Simulation summary

r²SCAN+rVV10 run on wz-CaO with 1 Be in place of Ca in 16 formula units, fully relaxed (remark: not checked against measurements; the wurtzite cell's phonons weren't tested) finished: energy relative to rock salt = 219.3 meV per formula unit